Calculated properties

r2SCAN gives a near-interface Si dangling bond backed by three Si, Al$_{2}$O$_{3}$ on Si(001) (0.5 Å into the Si from interface 2, the lower (001) face of Si against Al2O3, total charge +1, reaction: Si-H + H on an anion → bare Si + H2) (remark: one path at one site in one model; only H's modes are counted, with one too many at the saddle; the same calculation in HSE06 missed its lab check) a forward-barrier shift from zero-point motion with hydrogen of -0.137 eV, a ΔE$_{ZPE}$‡ (forward, D) of -0.097 eV, a ΔZPE of the reverse barrier with hydrogen of 0.022 eV, a zero-point energy correction to the reverse barrier for deuterium of 0.016 eV, a zero-point energy correction to the reaction energy, with hydrogen of -0.159 eV and a ZPE correction to the reaction energy (D) of -0.113 eV.

r2SCAN predicts that rhombohedral nickel subselenide (cell and coordinates from the r²SCAN meta-GGA) has a ballistic-limit conductance per cross-sectional area, current crossing the (0001) plane of 0.386 ×10¹⁵ S/m², a ballistic-limit conductance per cross-sectional area, current crossing the (10-10) plane of 0.409 ×10¹⁵ S/m², a ballistic-limit conductance per cross-sectional area, current crossing the (11-20) plane of 0.407 ×10¹⁵ S/m² and a ballistic-limit conductance per cross-sectional area, current crossing the (10-11) plane of 0.414 ×10¹⁵ S/m².

r2SCAN predicts that Bi substituting for Al in α-aluminum(III) oxide has a local magnetic moment on the Bi atom in charge state -1, within its PAW sphere of 0.57 μB.

r2SCAN predicts that a Zn atom (neighbours O at 1.96, 1.96, 1.98 and 2.08 Å; nearest metal In at 2.88 Å; 2.36 Å from the defect) at interstitial H (charge +1; as a hydroxyl; nearest metals Zn at 2.3 Å, Zn at 2.4 Å, In at 2.6 Å, In at 2.6 Å and In at 2.8 Å) in non-crystalline In–Ga–Zn oxide with [In]:[Ga]:[Zn] = 3:1:2 (remark: not checked against measurements; a learned potential made the glass; without the cell's charged background, about 0.2 eV higher per unit of positive charge; with the core hole its sign may differ) has an initial-state Zn 1s core-level binding energy shift relative to the Zn average in the defect-free film of -0.20 eV and an initial-state ΔBE(Zn 1s) vs. the same atom without the defect of -0.46 eV.

r²SCAN-D4//ωB97X-D3(BJ) predicts that gaseous Mo(CO)(CNMe)⁺ (sextet, cation of: carbonyl(methyl isocyanide)molybdenum) has an electronic energy of the quartet relative to the sextet of 0.21 eV.

r²SCAN+rVV10 gives the band of the O-H stretch of OH bonded to three In (one mode per cell) at the reacting site before the step O-H* + MoO2Cl2 → O-MoO2Cl* + HCl on bixbyite In$_{2}$O$_{3}$(111) hydroxylated to 3.4 bridging OH groups per nm² (computational cell 1.8 nm² in area) (remark: such values missed their lab check in r2SCAN+rVV10) a harmonic vibrational frequency of 3783 cm^-1, a band position with Morse anharmonic correction of 3597 cm^-1 and a harmonic band position after H → D exchange of 2754 cm^-1.

PBEsol + transition-state theory with r²SCAN vibrations predicts that a single Lu vacancy on Al$_{3}$Lu(100) (L12 structure, Al/Lu termination) (ideal bulk truncation, energetically most favorable termination) (remark: the same calculation in r2SCAN missed its lab check on pure metals' adatoms; an unusually large prefactor, for which the harmonic approximation is untested) has a base-10 logarithm of the defect diffusion coefficient (cm²/s) at 300 °C of -19.6, a lg(δD) for surface mass transport, δD in cm³/s, T = 100 °C, stoichiometric crystal of -45.9, a lg(δD) for surface mass transport, δD in cm³/s, T = 300 °C, stoichiometric crystal of -32.3 and a lg(δD) for surface mass transport, δD in cm³/s, T = 400 °C, stoichiometric crystal of -28.5.

PBE0-D3(BJ)//ωB97X-D3(BJ) gives the gas-phase ion-pair formation e⁻ + RuMeF2 → RuF2⁻ + CH3⁺ + e⁻ (remark: not checked against measurements) a thermochemical threshold at 0 K of 10.18 eV.

HSE06 gives Al substituting for Si in 4H-carborundum (4H polytype, charge 0, spin 1/2, on the hexagonal site of Si, about C1 symmetry, nucleus: C with 3 Si at 1.85 to 1.86 Å and 1 Al at 2.01 Å, with the most spin) (remark: the cell is far too small for this state; sensitive to the k-mesh; rough, as it's sensitive to the k-mesh) a ¹³C Fermi contact term a of 9.29 MHz and a ¹³C anisotropic hyperfine parameter b (A∥ = a + 2b) of 12.0 MHz.

r²SCAN+rVV10 predicts that (cyclopentadienyl)tris(dimethylamido)hafnium adsorbed on a full inhibitor layer of butyltrihydroxysilane (bound by Si(nBu)(OH)3 + NH2* → SiC4H11O3* + NH3; 3.4 per nm²) on amorphous Si$_{3}$N$_{4}$ film surface with NH$_{2}$ and NH site densities of 4.3 and 4.3 nm⁻², respectively (1.16 nm² of surface per supercell) (remark: not checked against measurements; one patch of a glass that a learned potential made; the slab has a lower form) has an E$_{ads}$ of the molecule (negative = bound) of -0.73 eV.

ωB97M-V/SMD//B3LYP-D4 gives the aqueous cleavage of the Ge-Si bond of Ge(GeH3)(SiH3)(OH)-SiH3 (a cluster model of SiGe) by F⁻ (3 further explicit waters, etchant at 1 mol/L, direct path with no adduct) (remark: this method missed its lab check; rough, as its top isn't a saddle; ωB97M-V's barriers for Ge and SiGe are far above those from measured etch rates) a Gibbs energy of activation at 25 °C taken as the largest increase from the reactants or any preceding minimum of 140.4 kJ mol⁻¹, a log10 of the per-bond transition state theory rate in s⁻¹ at 25 °C in 1 M etchant of -11.8 and an Eyring log(k$_{2}$/M⁻¹ s⁻¹) per bond at 25 °C and infinite dilution of -11.8.

r²SCAN+rVV10 gives RuCpEt(CO)2 adsorbed on TiN(111), with a full layer of O in the places of the next N (intact molecule, surface coverage 1.08 nm^-2) (remark: an idealized termination) an E$_{def}$,surf of 0.01 eV, a molecular deformation energy on adsorption of 0.02 eV, an interaction term of the adsorption energy, with adsorbate and surface in their deformed geometries of -0.64 eV and a non-local van der Waals contribution to the adsorption energy of -0.53 eV.

r²SCAN+rVV10 gives one He atom in Al$_{2}$SiO$_{5}$ (amorphous) (at the saddle point of the bottleneck found in one amorphous cell, encircled by 3 Al, 3 Si and 6 O atoms, centered 1.71 Å from the closest unperturbed network atom, He and O making the closest contact at 2.24 Å) (remark: a learned potential made the glass) a Bader atomic charge Q(He) of -0.03 e, a maximum host-atom displacement of 0.56 Å and a strain energy stored in the glass of 0.23 eV.

r²SCAN+rVV10 predicts that rutile TiO2 ((101) film at -3% biaxial strain, space group P21/c) (remark: not checked against measurements) has a mean Ti–X distance (X = bonded atom) of 1.934 Å, a length of the shortest bond to any titanium atom of 1.922 Å, an effective co-ordination number of titanium of 6, a maximum atomic displacement of Ti relative to its ideal position of 0.00 Å and a maximum atomic displacement of O relative to its ideal position of 0.05 Å.

LDA on r²SCAN+rVV10 geometries gives an unsupported 8-cation-layer (101) slab cleaved from ferroelectric o-Hf$_{0.5}$Zr$_{0.5}$O$_{2}$ (Pca21) (polar axis along [001], Hf and Zr ordered in alternate layers, 1×2 supercell, F⁻ adsorbates (positive face) paired with substitutional F_O (negative face), 3 of each per 74 Å²) (remark: not checked against measurements; includes the effect of the field from its faces' net charge) an area-normalized excess energy ΔE/2A (average of both faces, relative to the crystal and free HF and H$_{2}$O at 0 K) of 0.980 J/m^2, an E − E$_{ref}$ (ref.: bulk monoclinic P21/c with isolated HF and H$_{2}$O at 0 K) of 324.7 meV per cation and a reaction energy ΔE$_{r}$ of the bare film with HF, releasing H$_{2}$O, per pair of charges placed on the faces (negative if exothermic) of -3.294 eV.

r²SCAN+rVV10 predicts that the removal of one surface atom as TaCl(g) on initially bare cubic TaN(100), after adsorbing 2.6 Cl per nm² (0.77 nm² cell) (remark: not checked against measurements; an upper bound; the starting surface has a lower form) has a lowest-energy removal cost among the sites examined, any ligands taken off the surface of 8.51 eV.

rev-vdW-DF2 predicts that *CCN → *C2 + *N on the Co/Si-terminated CoSi(100) facet (remark: this method missed its lab check) has a reaction barrier measured from the adsorbed reactant of 1.36 eV.

B3LYP-D4/C-PCM gives the second transition state in the aqueous cleavage of the Si-H bond of Si(SiH3)(CH3)(OH)-H (a cluster model of silicon with carbon) by F⁻ (3 further explicit waters, etchant at 1 mol/L, associative path; at this point: Si-H breaks) a r(Si–H_leaving) of 2.755 Å and an imaginary-mode frequency ν$_{i}$ (magnitude) of 79 cm^-1.

ωB97X-D3(BJ) predicts that gaseous AlH2(NHMe) (name: dihydrido(methylamido)aluminium) has a ZPE of 1.857 eV.

rev-vdW-DF2 predicts that the MoF$_{2}$ adsorbate on the Si termination of hexagonal MoSi$_{2}$(10-11) (remark: this method missed its lab check) has an energy of formation from Mo(s), HF(g) and H$_{2}$(g) of -1.50 eV.

rev-vdW-DF2 gives a cyclo[CCHCHCHCHCH] adsorbate on tetragonal WSi$_{2}$(112) with Si termination (remark: this method missed its lab check) a formation energy ΔE$_{f}$ with respect to gaseous CH$_{4}$ and H$_{2}$ of 5.64 eV.

HSE06 gives wurtzite Al0.75Sc0.25N with Gd on 12.5% of the cation sites (stress-free, one quasi-random Al30Sc12Gd6N48 cell) a longitudinal acoustic velocity along c (open circuit) of 7.79 km s⁻¹.

PBEsol predicts that Si-for-Hf substitution in a monoclinic HfO$_{2}$(010) stack with Pt(111) electrodes on both sides (3.2 angstrom from the electrode's outer atomic plane at interface no. 1, inside monoclinic HfO$_{2}$, bonding partners 7 O, 9.4×10¹³ per square centimetre) (remark: one site in one model; the defect moves or rebonds away from this site; not checked against measurements) has a formation energy at the electrode Fermi level, referenced to Si and hcp Hf of 2.71 eV.

r2SCAN gives a free-standing 0.76 nm thick (110) film of Cu (Fm-3m) (6 atomic layers, with 5.5 N atoms/nm² adsorbed in an ordered layer on the top face) (remark: the adsorbed layer is unstable against desorbing as molecules) a relaxed interlayer spacing d_1,2 (layers numbered from the top) of 1.214 Å, a relaxed interlayer spacing d_2,3 (layers numbered from the top) of 1.333 Å and a relaxed interlayer spacing d_3,4 (layers numbered from the top) of 1.216 Å.